Simulation summary

Crystal, Symmetry, System, Method, Remark, Result
rock salt magnesium selenide, -, "point defect Si_Se, 1 in 27", r2SCAN, -, total spin magnetic moment of the cell 2 μB
La4 O12 Ti3, R-3, "point defect Fe_Ti (site 2 of 2), 1 in 6", PBEsol, -, total spin magnetic moment of the cell 4 μB; largest single-site spin moment (m_max) 2.997 μB
layered lithium niobite, -, "point defect Pt_Nb, 1 in 8", r2SCAN, -, total spin magnetic moment of the cell 1 μB; largest single-site spin moment (m_max) 0.108 μB
Cd1 I4 Pb1, C2/m, "point defect In_Cd, 1 in 6", vdW-DF-cx, doubtful, total spin magnetic moment of the cell 0.500 μB; largest single-site spin moment (m_max) 0.157 μB
NaScP2S6, Fdd2, "Ge substituting for P, 25% Ge", MS0, "doubtful: the moment doesn't fit the electron count, so bands are partly filled on this k-mesh", total spin magnetic moment of the cell 0.750 μB; largest single-site spin moment (m_max) 0.073 μB
Co3 Ni1 O8, R-3m, "point defect Ni_Co⁰, 24-atom cell", HSE12, -, total spin magnetic moment of the cell 5 μB; largest single-site spin moment (m_max) 1.146 μB
Al1 In1 O3, R3, "point defect V_In⁰ (3-fold site), 40-atom cell", PBEsol, -, total spin magnetic moment of the cell 3 μB; largest single-site spin moment (m_max) 0.462 μB
Cu3P2O8, R3, "neutral P vacancy (site 1 of 2), 26-atom cell", PBEsol, not the ground state, total spin magnetic moment of the cell 4.907 μB; largest single-site spin moment (m_max) 0.577 μB
Mg5 O8 Zn3, F222, "point defect F_i⁰, 32-atom cell", MS1, -, total spin magnetic moment of the cell 1 μB; largest single-site spin moment (m_max) 0.629 μB
Ge1 S3 Se5 Sn3, P3m1, "point defect V_Se⁰ (site 3 of 5), 48-atom cell", optB86b-vdW, -, total spin magnetic moment of the cell 0.008 μB; largest single-site spin moment (m_max) 0.001 μB
silver hexafluorotantalate, P42/mcm, "point defect Sn_Ta, 1 in 4", PBEsol, doubtful, total spin magnetic moment of the cell 0.263 μB; largest single-site spin moment (m_max) 0.215 μB
Ag1 Cs1 O1, I4/mmm, "point defect V_Ag⁰, 36-atom cell", PBEsol, -, total spin magnetic moment of the cell 1 μB; largest single-site spin moment (m_max) 0.175 μB
2H-barium nickel trioxide, -, "point defect Au_Ni, 1 in 6", SCAN, -, total spin magnetic moment of the cell 1 μB; largest single-site spin moment (m_max) 0.563 μB
Fe1 Ir3, P4/mmm, "point defect Sb_Ir (site 2 of 2), 1 in 24", r2SCAN, doubtful, total spin magnetic moment of the cell 0.776 μB
Be1 N2 O1 Sr3, P4/mmm, "point defect V_Be⁰, 28-atom cell", r2SCAN, "doubtful: the moment doesn't fit the electron count, so bands are partly filled on this k-mesh", total spin magnetic moment of the cell 1.772 μB; largest single-site spin moment (m_max) 0.747 μB
MgIn2GeO6, R3, "neutral Mg-on-In antisite (site 1 of 2), 40-atom cell", r2SCAN+D3(BJ)-ATM, -, total spin magnetic moment of the cell 1 μB; largest single-site spin moment (m_max) 0.110 μB